HSE06 run on GaInB2As4 (Cm, No. 8), pressurized to 10 GPa finished: theoretical smallest direct gap = 0.993 eV, median energy of the optical transitions = 5.224 eV
evGW@r2SCAN run on ordered Ga0.25Al0.75P (Amm2, No. 38) finished: theoretical band gap = 2.53 eV
LDA run on KOsF6 (R-3) finished: largest spin moment on one atom = 2.116 μB
r²SCAN run on Pb2WMoHf4 (P4/mmm, No. 123), ε_biax = +2% in the (100) plane finished: density of states within about 0.2 eV of the Fermi level = 0.455 states/eV per atom, mean in-plane stress, positive in tension = 2.826 GPa
PET-OMat-S (machine-learned potential) run on HgFeCd2Te4 (Pmm2, No. 25), uniaxially strained by +2.25% along [010] finished: volume = 34.7 Å³ per atom
PET-OMat-S (machine-learned potential) run on AgNi3Ti8 (P4/mmm, No. 123) finished: volume = 15.3 Å³ per atom
HSE06 run on WY2 (I4/mmm, No. 139) finished: density of states within about 0.2 eV of the Fermi level = 1.251 states/eV per atom, mean Fermi velocity = 3.662 10⁵ m/s
PBEsol+DMFT run on FeHfH (Pmma, No. 51) finished: theoretical band gap = 0.00 eV
HSEsol+SOC run on BiGa2Sr2 (Cmmm, No. 65) finished: density of states within about 0.2 eV of the Fermi level = 0.417 states/eV per atom
PBEsol run on TlSbP2S6 (P21, No. 4) finished: hole mass (harmonic mean over directions) = 1.087 m_e
LDA run on Pd4ScCa2Ge3 (P-4m2, No. 115) (remark: doubtful: it includes the strain energy of another functional's geometry) finished: energy of formation = -0.80 eV per atom
r2SCAN+D4 run on HgN3 (P21/c, No. 14), pressurized to 0.5 GPa finished: theoretical smallest direct gap = 2.881 eV
HSE06 run on PtIrNi (Imma, No. 74), pressurized to 4.5 GPa finished: theoretical band gap = 0.00 eV
MEAM (force field) run on NiCoFe5 (Cm, No. 8), ε_biax = -3% in the (100) plane finished: volume = 11.5 Å³ per atom
HSE06 run on ZnBe2PbSe4 (Pm, No. 6) finished: theoretical band gap = 1.09 eV
rev-vdW-DF2 run on Ga4ScZr (P6/mmm, No. 191) finished: density of states within about 0.2 eV of the Fermi level = 0.295 states/eV per atom